crystal	case	functional	remark	electron affinity (EA) [eV]
Al4TeSe2S	2D sheet	PBEsol	doubtful	3.91
ordered GeS0.5Se0.5	2D sheet	LDA	-	3.58